[LAK] Sc2S2Se (P-3m1): mean electron effective mass = 1.30 electron masses
[DFT-PBEsol] Zn5S2Te3 (R3m): mean electron effective mass = 0.10 electron masses
[DFT-PBE] MoSeTe, sheet, +2.4% biaxial strain in its plane: mean electron effective mass = 0.51 electron masses
[DFT-PBE] CdZnSiO4 (Imma): mean electron effective mass = 0.28 electron masses
[GLLB-SC] Tl3I2Br (P-6m2): mean electron effective mass = 0.31 electron masses
[DFT-PBE] W3MoO12 (P4), (001) biaxial strain, ε = -3% (remark: doubtful): mean electron effective mass = 0.27 electron masses
[DFT-PBEsol] CrOBr, nanosheet, isotropic in-plane strain of -3%: mean electron effective mass = 0.90 electron masses
[DFT-PBEsol] Hf2ZrTiO8 (R3m): mean electron effective mass = 2.32 electron masses
[GLLB-SC] TiSiC2 (R3m), ε = +1.6% along [11-20], all other strain components zero (remark: doubtful: the k-points may have missed a band edge, or a crossing of bands): mean electron effective mass = 1.11 electron masses
[LAK] AsSbSTe2, nanosheet, isotropic in-plane strain of +3%: mean electron effective mass = 0.10 electron masses
[DFT-PBE] orthorhombic SrF2: mean electron effective mass = 0.48 electron masses
[DFT-PBEsol] CdZnHf2O6 (R3): mean electron effective mass = 0.41 electron masses